First-principles data

Calculations on MeCp-precovered Ir(111) (1.2 ligands/nm²) with adsorbed NH2 (supercell area of 1.61 nm²) with rev-vdW-DF2 yield a d_min(N–Ir), adsorbate N to surface Ir of 2.10 Å and a N–H bond length in the adsorbate of 1.02 Å.